Relaxed structures from a DFT study of Rh(acac)3 adsorbed on Rh(211) precovered with 1.1 acac per nm²

They can include metastable forms and reference structures, such as a clean host or a free molecule. Learned potentials proposed many of the starting structures, and made any amorphous part.

A slab (C25H35O10Rh121), relaxed in rev-vdW-DF2 with the first 60 atoms held:
191
Lattice="13.4753 0 0 -2.6951 13.2031 0 0 0 30" pbc="T T F"
Rh 6.738 0 6
Rh -0.27 1.32 6
Rh 6.199 2.641 6
Rh -0.808 3.961 6
Rh 5.66 5.281 6
Rh -1.347 6.601 6
Rh 5.121 7.922 6
Rh -1.887 9.242 6
Rh 4.582 10.562 6
Rh -2.426 11.883 6
Rh 2.156 0.44 6.778
Rh 8.624 1.76 6.778
Rh 1.617 3.081 6.778
Rh 8.085 4.401 6.778
Rh 1.078 5.721 6.778
Rh 7.546 7.042 6.778
Rh 0.539 8.362 6.778
Rh 7.007 9.682 6.778
Rh 0 11.002 6.778
Rh 6.468 12.323 6.778
Rh 11.05 0.88 7.556
Rh 4.043 2.2 7.556
Rh 10.511 3.521 7.556
Rh 3.504 4.841 7.556
Rh 9.972 6.161 7.556
Rh 2.965 7.482 7.556
Rh 9.433 8.802 7.556
Rh 2.426 10.122 7.556
Rh 8.894 11.443 7.556
Rh 1.887 12.763 7.556
Rh 0 0 8.334
Rh 6.468 1.32 8.334
Rh -0.539 2.641 8.334
Rh 5.929 3.961 8.334
Rh -1.078 5.281 8.334
Rh 5.39 6.601 8.334
Rh -1.617 7.922 8.334
Rh 4.851 9.242 8.334
Rh -2.156 10.562 8.334
Rh 4.312 11.883 8.334
Rh 8.894 0.44 9.112
Rh 1.887 1.76 9.112
Rh 8.355 3.081 9.112
Rh 1.347 4.401 9.112
Rh 7.816 5.721 9.112
Rh 0.808 7.042 9.112
Rh 7.277 8.362 9.112
Rh 0.27 9.682 9.112
Rh 6.738 11.002 9.112
Rh -0.269 12.323 9.112
Rh 4.312 0.88 9.89
Rh 10.78 2.2 9.89
Rh 3.773 3.521 9.89
Rh 10.241 4.841 9.89
Rh 3.234 6.161 9.89
Rh 9.702 7.482 9.89
Rh 2.695 8.802 9.89
Rh 9.163 10.122 9.89
Rh 2.156 11.443 9.89
Rh 8.624 12.763 9.89
Rh 13.18 1.313 10.646
Rh 6.181 2.64 10.645
Rh 12.644 3.956 10.649
Rh 11.567 9.239 10.643
Rh 5.633 5.282 10.652
Rh 12.101 6.595 10.654
Rh 5.099 7.921 10.653
Rh 4.558 10.562 10.651
Rh 11.027 11.881 10.653
Rh 4.021 13.198 10.652
Rh 2.132 0.436 11.398
Rh 8.615 1.759 11.387
Rh 1.595 3.075 11.399
Rh 8.067 4.399 11.398
Rh 1.054 5.712 11.397
Rh 7.527 7.032 11.394
Rh 0.502 8.355 11.398
Rh 6.978 9.681 11.389
Rh -0.028 11.004 11.39
Rh 6.438 12.318 11.391
Rh 11.06 0.857 12.232
Rh 4.051 2.203 12.2
Rh 10.522 3.536 12.213
Rh 3.508 4.849 12.233
Rh 9.976 6.17 12.242
Rh 2.965 7.468 12.191
Rh 9.436 8.806 12.187
Rh 2.415 10.128 12.184
Rh 8.892 11.45 12.206
Rh 1.883 12.794 12.208
Rh 0.027 0.004 13.03
Rh 6.485 1.331 12.998
Rh -0.518 2.637 13.004
Rh 5.947 3.981 13.009
Rh 12.394 5.279 13.01
Rh 5.386 6.609 13.026
Rh 11.853 7.922 13.024
Rh 4.848 9.245 13.033
Rh -2.153 10.561 13.002
Rh 4.293 11.898 13.038
Rh 8.891 0.444 13.683
Rh 1.879 1.758 13.696
Rh 8.336 3.066 13.677
Rh 1.346 4.385 13.685
Rh 7.816 5.732 13.682
Rh 0.781 7.055 13.676
Rh 7.23 8.351 13.673
Rh 0.241 9.69 13.694
Rh 6.667 11.006 13.67
Rh -0.283 12.311 13.693
Rh 10.765 2.132 14.449
Rh 3.765 3.523 14.445
Rh 2.627 8.829 14.397
Rh 9.077 10.097 14.422
Rh 2.087 11.416 14.415
Rh 4.32 0.892 14.538
Rh 3.156 6.173 14.506
Rh 9.646 7.531 14.494
Rh 8.596 12.744 14.499
Rh 10.185 4.85 14.557
H 7.154 2.507 15.75
O 11.467 3.669 15.8
H -1.49 9.713 16.124
H 7.032 0.776 16.196
H -0.143 5.529 16.162
H 0.407 7.237 16.241
C 5.165 1.869 16.27
O 4.687 3.164 16.272
O 9.085 5.223 16.279
C 6.658 1.784 16.426
H 6.169 7.287 16.351
O 9.875 8.173 16.411
C 9.87 9.509 16.395
H 4.898 8.518 16.548
C 8.588 10.183 16.499
H 11.134 11.244 16.529
O 9.194 12.55 16.516
H 2.697 7.759 16.612
C 8.306 11.609 16.632
C 4.307 0.808 16.722
C 1.929 5.751 16.725
C 0.504 6.238 16.698
C 3.006 6.703 16.665
H 7.735 9.527 16.709
C 11.179 10.168 16.721
H 1.245 0.015 16.836
H 6.148 11.344 16.759
H 2.071 13.026 16.882
O 2.06 4.498 16.995
C 5.345 7.624 17.005
H 6.72 13.03 16.972
C 11.405 3.516 17.1
C 4.345 6.511 17.15
C 6.943 11.976 17.183
H -0.113 12.091 17.159
H 12.356 1.61 17.27
H -0.01 2.997 17.341
C 3.047 0.98 17.396
H 6.919 2.057 17.463
C 9.358 4.915 17.485
C -0.587 13.022 17.495
C 12.477 2.633 17.665
H 0.15 6.295 17.744
O 4.769 5.478 17.769
H 11.403 9.999 17.791
Rh 3.692 3.786 17.924
C 10.458 4.132 17.913
O 2.655 2.048 17.97
H 5.774 7.863 17.991
H 7.36 5.126 18.235
H 6.955 11.825 18.278
H 8.392 6.554 18.429
C 8.379 5.454 18.494
H -0.972 12.922 18.52
H 12.442 2.602 18.761
O 5.232 3 18.948
H 10.551 3.963 18.985
O 2.732 4.482 19.548
H 8.622 5.146 19.519
C 5.335 3.112 20.22
H 7.46 2.834 20.255
H 6.524 1.376 20.613
C 3.218 4.372 20.727
C 6.572 2.462 20.787
C 4.428 3.75 21.08
H 2.181 6.046 21.568
H 1.374 4.49 21.806
C 2.356 4.985 21.801
H 6.683 2.647 21.861
H 4.683 3.752 22.139
H 2.809 4.901 22.795
